{"formula": "Fe2InSb", "sg": "P21", "xc": "PET-OMat-S (machine-learned potential)", "lowest Γ-point phonon frequency excluding acoustic modes (imaginary reported as negative) [cm-1]": 50.14}
{"formula": "Cd2AsBr", "sg": "P3m1, #156", "case": "(11-20)-oriented surface, thickness t = 6.7 Å", "xc": "PBEsol+D3(BJ)", "valence band maximum below the vacuum level [eV]": 5.30}
{"formula": "In2PAs", "sg": "P-4m2, #115", "case": "neutral point defect v_As, periodic cell with 32 atoms", "xc": "GGA-PBE", "mean outward relaxation of the nearest neighbours around the defect [Å]": -0.309, "displacement d_max of the most displaced host atom [Å]": 0.426}
{"formula": "Al8Mn4Zr", "sg": "I4/mmm, #139", "xc": "r²SCAN", "ΔEf [eV atom⁻¹]": -0.26}